Calculated properties

With PET-OMAD-S (machine-learned potential), we obtain for MgCdO2 (space group P4/mmm) a polycrystalline transverse sound velocity of 3.401 km/s and a ΘD (elastic) of 500.1 K.
Calculations on Al3PAs2 (space group I-4m2) with PBEsol yield a polycrystalline transverse sound velocity of 3.554 km/s and a ΘD (elastic) of 419.9 K.
Calculations on NiCu2Al (space group P2/m) with PBEsol yield a polycrystalline transverse sound velocity of 2.541 km/s and a ΘD (elastic) of 375.7 K.
With PBEsol, we obtain for NaInO2 (space group R-3m) (-0.75% uniaxial strain along [0001]) a polycrystalline transverse sound velocity of 3.244 km/s and a ΘD (elastic) of 464.1 K.
With PET-OMAD-S (machine-learned potential), we obtain for ordered BaMg2Sb1.5As0.5 (space group Cm) a polycrystalline transverse sound velocity of 2.375 km/s and a ΘD (elastic) of 251.3 K.
Calculations on ordered MgTe0.75Se0.25 (space group Cm) with PET-OMAD-S (machine-learned potential) yield a polycrystalline transverse sound velocity of 1.769 km/s and a ΘD (elastic) of 187.9 K.
With PET-OMAD-S (machine-learned potential), we obtain for Ti2CN (space group P4/mmm) a polycrystalline transverse sound velocity of 5.784 km/s and a ΘD (elastic) of 898.2 K.
Calculations on ordered Ta0.25Nb0.75P (space group C2) with PBE yield a polycrystalline transverse sound velocity of 3.882 km/s and a ΘD (elastic) of 509.9 K.